{"formula": "4H-SiC", "sg": "No. 186", "case": "point defect Co_Si, 4H, charge state -2, S = 3/2, hexagonal Si site, approximately C_3v symmetry", "xc": "r2SCAN on HSE06 geometries", "net spin on all the C atoms [electrons]": 0.49, "net spin on all the Co atoms [electrons]": 2.30, "net spin on all the Si atoms [electrons]": 0.21}